MoNb7W4 in I4/mmm by HSE06 → density of states within about 0.4 eV of the Fermi level 0.700 states/eV per atom
YHOSe in P21/m, -1.5% biaxial strain in the (001) plane by HSE06 (remark: without LO-TO splitting) → highest zone-center phonon 3702 cm⁻¹
Sb2Se3 in Fdd2 by PBEsol → formation energy -0.18 eV per atom; vs measured: Sb2Se3 (Pnma): formation enthalpy -128.7 kJ/mol (298.15 K)
TaAg3SSe3 in R3m, -2.25% biaxial strain in the (0001) plane by r2SCAN+D3(BJ)-ATM+SOC → energy relative to the unstrained cell 2.490 meV/atom, mean in-plane stress, positive in tension -0.615 GPa